Calculated properties

Calculations on Sc2Sn (P4/nmm) with HSE06 hybrid DFT (remark: doubtful: it includes the strain energy of another functional's geometry) yield a ΔE$_{f}$ of -0.69 eV/atom.
Calculations on Au$_{3}$Hg$_{4}$ (I4/mmm, tetragonal) with MS-PBEl (remark: doubtful: it includes the strain energy of another functional's geometry) yield a ΔE$_{f}$ of 0.10 eV/atom.
Calculations on In$_{5}$AlAs$_{3}$Sb$_{3}$ (Amm2, orthorhombic) with HSE06 hybrid DFT (remark: doubtful: it includes the strain energy of another functional's geometry) yield a ΔE$_{f}$ of -0.01 eV/atom.
Calculations on PbCd$_{4}$S$_{5}$ (I4/mmm, tetragonal) with vdW-DF yield a ΔE$_{f}$ of -0.69 eV/atom.
Calculations on FeAl$_{5}$Cd (Ama2, orthorhombic) with PET-OMat-S (machine-learned potential) yield a ΔE$_{f}$ of -0.09 eV/atom.
Calculations on Sr$_{4}$Li$_{3}$Sn (Pmm2, orthorhombic) with DFT-LDA (remark: doubtful: it includes the strain energy of another functional's geometry) yield a ΔE$_{f}$ of -0.22 eV/atom.
Calculations on KAuTeSe$_{2}$ (C2/c, monoclinic) with HSE06 hybrid DFT (remark: doubtful: it includes the strain energy of another functional's geometry) yield a ΔE$_{f}$ of -0.49 eV/atom.
With vdW-DF-cx, we obtain for Hf$_{4}$MoGa (P4/mcc, tetragonal) (remark: doubtful: it includes the strain energy of another functional's geometry) a ΔE$_{f}$ of -0.16 eV/atom.
With r²SCAN+rVV10, we obtain for SnTiSe$_{4}$ (C2/m, monoclinic) a ΔE$_{f}$ of -0.81 eV/atom.
Calculations on La$_{3}$AuO$_{6}$ (P2/m, monoclinic) with SevenNet-0+D3(BJ) (machine-learned potential) yield a ΔE$_{f}$ of -2.80 eV/atom.
Calculations on ZnCu$_{2}$Al$_{2}$S$_{6}$ (P1, triclinic) with DFT (PBEsol) yield a ΔE$_{f}$ of -0.66 eV/atom.
Calculations on Ba$_{2}$WAuO$_{6}$ (C2/m, monoclinic) with r2SCAN meta-GGA yield a ΔE$_{f}$ of -2.30 eV/atom.
Calculations on MgPd$_{5}$Zn$_{2}$ (I4/mmm, tetragonal) with DFT (PBEsol) yield a ΔE$_{f}$ of -0.56 eV/atom.
With WC, we obtain for SrLaInO$_{4}$ (I4mm, tetragonal) a ΔE$_{f}$ of -2.64 eV/atom.
Calculations on Pt$_{2}$NiCo$_{3}$ (C2/m, monoclinic) with DFT (PBEsol) yield a ΔE$_{f}$ of -0.02 eV/atom.
Calculations on NaLa$_{2}$TlSe$_{3}$S (C2/m, monoclinic) (C2/m order with 42% unlike pairs) with PET-MAD-S 1.6 (machine-learned potential) yield a ΔE$_{f}$ of -1.87 eV/atom.